{"compound": "zinc-blende SiGe", "system": "Ag replacing Si, an ordered alloy, charge -1, spin 1, about C3v symmetry, nucleus: Ge with 4 Si at 2.40 to 2.41 Å, 6.05 Å from the atom with the most spin, mean of 6 alike", "method": "DD-PBE0 on HSE06 geometries", "remark": "the ground state is unsure; the isotropic part lacks core polarization", "isotropic ⁷³Ge hyperfine coupling a [MHz]": -5.12, "axial ⁷³Ge hyperfine coupling b (A∥ = a + 2b) [MHz]": -0.95}